Calculated properties

SevenNet-0 (machine-learned potential) gives HfTaNbC3 [Imm2, #44] (uniaxial strain ε = -1% along [100]) an average volume per atom of 11.6 Å^3/atom.
r2SCAN meta-GGA gives IrRh7 [Fm-3m] an average volume per atom of 13.8 Å^3/atom.
r2SCAN0 predicts that KMg2Cd2P3 [R-3m] has an average volume per atom of 23.6 Å^3/atom.
HSE06 hybrid DFT predicts that KCaBr3 [Cmcm] (-2.25% biaxial strain in the (001) plane) has an average volume per atom of 32.2 Å^3/atom.
HSE06 hybrid DFT predicts that Au3NbSe4 [P-43m, #215] has an average volume per atom of 28.3 Å^3/atom.
r2SCAN meta-GGA gives Y2Cu3Zn [Cm, #8] an average volume per atom of 18.1 Å^3/atom.
PET-OMat-S (machine-learned potential) predicts that Na3Sr3AsSb2 [P-62m, #189] (at p = 3 GPa) has an average volume per atom of 28.5 Å^3/atom.
LAK gives CdTi5 [P-6m2, #187] (at p = 10 GPa) an average volume per atom of 17.3 Å^3/atom.
vdW-DF2 gives ScAgGaSn [Pmmm, #47] an average volume per atom of 22.1 Å^3/atom.
PET-OMat-S (machine-learned potential) gives Cd2LaS3 [P-3m1] (remark: doubtful: it relaxed to a cell whose proportions differ from the given one's by over 8%) an average volume per atom of 24.6 Å^3/atom.
r2SCAN meta-GGA gives HgZn3S4 [P3m1] an average volume per atom of 21.0 Å^3/atom.
r2SCAN meta-GGA gives BeCd2Te3 [P3m1, #156] an average volume per atom of 30.9 Å^3/atom.
PET-OMAD-S (machine-learned potential) gives LuWO4 [P2/c, #13] (at p = 20 GPa) an average volume per atom of 10.5 Å^3/atom.
PET-OMat-S (machine-learned potential) gives chalcopyrite Ga0.5Al0.5N (-2.25% biaxial strain parallel to (001)) an average volume per atom of 10.9 Å^3/atom.
GGA-PBEsol predicts that HfIn [P21/m] (remark: doubtful: it relaxed to a cell whose proportions differ from the given one's by over 8%) has an average volume per atom of 21.1 Å^3/atom.
MACE-MPA-0 (machine-learned potential) predicts that NiZnTe [P4/nmm, #129] has an average volume per atom of 18.3 Å^3/atom.